tetragonal MgNi2O4 [#88] by r²SCAN+U → Pugh's ductility index (B/G) 2.72, longitudinal elastic wave velocity (v_l) 7.33 km/s, shear wave velocity 3.64 km/s, average sound velocity 4.09 km/s, Debye characteristic temperature 566 K, minimum lattice thermal conductivity 1.8 W m-1 K-1
orthorhombic AgSnAsS4 [#74] by r2SCAN meta-GGA → Pugh's ductility index (B/G) 3.17, longitudinal elastic wave velocity (v_l) 4.61 km/s, shear wave velocity 2.17 km/s, average sound velocity 2.44 km/s, Debye characteristic temperature 259 K, minimum lattice thermal conductivity 0.63 W m-1 K-1
trigonal BiB2O4(OH) [#144] by r2SCAN meta-GGA → Pugh's ductility index (B/G) 1.95, longitudinal elastic wave velocity (v_l) 5.30 km/s, shear wave velocity 2.93 km/s, average sound velocity 3.26 km/s, Debye characteristic temperature 457 K, minimum lattice thermal conductivity 1.4 W m-1 K-1
triclinic KFeH4P4O14 [#2] by r²SCAN+U+rVV10 → Pugh's ductility index (B/G) 1.61, longitudinal elastic wave velocity (v_l) 5.22 km/s, shear wave velocity 3.04 km/s, average sound velocity 3.37 km/s, Debye characteristic temperature 449 K, minimum lattice thermal conductivity 1.3 W m-1 K-1
monoclinic Ni(H2PO4)2·2H2O [#14] by r²SCAN+U+rVV10 → Pugh's ductility index (B/G) 1.87, longitudinal elastic wave velocity (v_l) 6.02 km/s, shear wave velocity 3.36 km/s, average sound velocity 3.74 km/s, Debye characteristic temperature 544 K, minimum lattice thermal conductivity 1.7 W m-1 K-1
KNd(SO4)2 [P-1] by r2SCAN meta-GGA → Pugh's ductility index (B/G) 1.62, longitudinal elastic wave velocity (v_l) 4.30 km/s, shear wave velocity 2.50 km/s, average sound velocity 2.78 km/s, Debye characteristic temperature 350 K, minimum lattice thermal conductivity 0.93 W m-1 K-1
trigonal NbNiP8 [#163] by r2SCAN meta-GGA (remark: metallic, and in good metals electrons carry most of the heat) → Pugh's ductility index (B/G) 1.28, longitudinal elastic wave velocity (v_l) 7.70 km/s, shear wave velocity 4.76 km/s, average sound velocity 5.25 km/s, Debye characteristic temperature 629 K, minimum lattice thermal conductivity 1.6 W m-1 K-1
BaPbGeO4 [P212121] by r2SCAN meta-GGA → Pugh's ductility index (B/G) 1.90, longitudinal elastic wave velocity (v_l) 3.72 km/s, shear wave velocity 2.07 km/s, average sound velocity 2.30 km/s, Debye characteristic temperature 264 K, minimum lattice thermal conductivity 0.65 W m-1 K-1
orthorhombic Cs2S3 [#36] by r²SCAN+rVV10 → Pugh's ductility index (B/G) 2.13, longitudinal elastic wave velocity (v_l) 2.64 km/s, shear wave velocity 1.42 km/s, average sound velocity 1.58 km/s, Debye characteristic temperature 147 K, minimum lattice thermal conductivity 0.29 W m-1 K-1
tetragonal La4Co3RuSi4 [#115] by r2SCAN meta-GGA (remark: metallic, and in good metals electrons carry most of the heat) → Pugh's ductility index (B/G) 1.44, longitudinal elastic wave velocity (v_l) 4.04 km/s, shear wave velocity 2.43 km/s, average sound velocity 2.69 km/s, Debye characteristic temperature 292 K, minimum lattice thermal conductivity 0.66 W m-1 K-1
orthorhombic Sr2AlGe [#38] by r2SCAN meta-GGA (remark: metallic, and in good metals electrons carry most of the heat) → Pugh's ductility index (B/G) 1.30, longitudinal elastic wave velocity (v_l) 4.52 km/s, shear wave velocity 2.79 km/s, average sound velocity 3.08 km/s, Debye characteristic temperature 292 K, minimum lattice thermal conductivity 0.57 W m-1 K-1
monoclinic BaCaFe4O7 [#9] by r²SCAN+U → Pugh's ductility index (B/G) 3.22, longitudinal elastic wave velocity (v_l) 5.60 km/s, shear wave velocity 2.62 km/s, average sound velocity 2.95 km/s, Debye characteristic temperature 364 K, minimum lattice thermal conductivity 1.0 W m-1 K-1
orthorhombic PtAuGa2 [#26] by r2SCAN meta-GGA (remark: metallic, and in good metals electrons carry most of the heat) → Pugh's ductility index (B/G) 2.86, longitudinal elastic wave velocity (v_l) 3.75 km/s, shear wave velocity 1.83 km/s, average sound velocity 2.06 km/s, Debye characteristic temperature 240 K, minimum lattice thermal conductivity 0.63 W m-1 K-1
Cr3CoIr4 [I4/mmm] by r2SCAN meta-GGA (remark: metallic, and in good metals electrons carry most of the heat) → Pugh's ductility index (B/G) 1.51, longitudinal elastic wave velocity (v_l) 5.50 km/s, shear wave velocity 3.26 km/s, average sound velocity 3.62 km/s, Debye characteristic temperature 454 K, minimum lattice thermal conductivity 1.2 W m-1 K-1
orthorhombic La2Cu2Sn3 [#63] by r2SCAN meta-GGA (remark: metallic, and in good metals electrons carry most of the heat) → Pugh's ductility index (B/G) 1.61, longitudinal elastic wave velocity (v_l) 4.23 km/s, shear wave velocity 2.46 km/s, average sound velocity 2.73 km/s, Debye characteristic temperature 281 K, minimum lattice thermal conductivity 0.61 W m-1 K-1
triclinic C11H8CdClN3S [#2] by r²SCAN+rVV10 → Pugh's ductility index (B/G) 2.47, longitudinal elastic wave velocity (v_l) 3.50 km/s, shear wave velocity 1.80 km/s, average sound velocity 2.01 km/s, Debye characteristic temperature 265 K, minimum lattice thermal conductivity 0.77 W m-1 K-1